[harmonic transition-state theory on optB88-vdW//rev-vdW-DF2] the reaction MoO2I2* → MoOI2* + O* on Mo(321) precovered with 12.6 NH per nm², 1.11 nm² cell (remark: the same calculation in rev-vdW-DF2 missed its lab check on clean surfaces' barriers; it may split as it lands; the barrier may be too high, as the path starts above the reactants' lowest state; the layer rearranges into a higher form than its reference, and a lower one may exist; may be too fast, as any rise to the separated fragments isn't counted): decadic logarithm of the forward rate coefficient in s⁻¹ at 200 °C = 0.3, decadic logarithm of the forward rate coefficient in s⁻¹ at 300 °C = 2.4, decadic logarithm of the forward rate coefficient in s⁻¹ at 400 °C = 3.8
[harmonic transition-state theory on optB88-vdW//rev-vdW-DF2] PH* → H* + P* on Al/Ru-terminated RuAl(110) (remark: the same calculation in rev-vdW-DF2 missed its lab check on barriers): decadic logarithm of the forward rate coefficient in s⁻¹ at 200 °C = 9.9, decadic logarithm of the forward rate coefficient in s⁻¹ at 300 °C = 10.4, decadic logarithm of the forward rate coefficient in s⁻¹ at 400 °C = 10.8, log10 k_b (s⁻¹ per site, unit coverages) at 300 °C = 3.1
[harmonic transition-state theory on rev-vdW-DF2] the reaction Ir(EtCp)(cod)* → Ir(cyclo[C(CHCH3)CHCHCHCH])(cod)* + H* on Ir(111) precovered with 5.6 CO per nm², 1.61 nm² cell, cod: 1,5-cyclooctadiene (remark: this method missed its lab check on clean surfaces' barriers; the barrier may be too high, as the path starts above the reactants' lowest state; only an estimate, as no saddle converged; may be too fast, as any rise to the separated fragments isn't counted): decadic logarithm of the forward rate coefficient in s⁻¹ at 200 °C = 2.9, decadic logarithm of the forward rate coefficient in s⁻¹ at 300 °C = 4.7, decadic logarithm of the forward rate coefficient in s⁻¹ at 400 °C = 5.9
[harmonic transition-state theory on optB88-vdW//rev-vdW-DF2] the reaction AlH(N(CH3)2)2* → Al(N(CH3)2)2* + H* on Al-terminated Ni2Al3(10-11) (remark: the same calculation in rev-vdW-DF2 missed its lab check on barriers): decadic logarithm of the forward rate coefficient in s⁻¹ at 200 °C = 1.8, decadic logarithm of the forward rate coefficient in s⁻¹ at 300 °C = 3.8, decadic logarithm of the forward rate coefficient in s⁻¹ at 400 °C = 5.3, log10 k_b (s⁻¹ per site, unit coverages) at 300 °C = 7.2, log10 of the reaction probability per incident gas molecule at 300 °C = 0.0